At the r²SCAN level, CrCoGa2 in Fm-3m shows a compression modulus of 124 GPa. According to r²SCAN, BaPd3Ag2 in P6/mmm has a compression modulus of 92 GPa.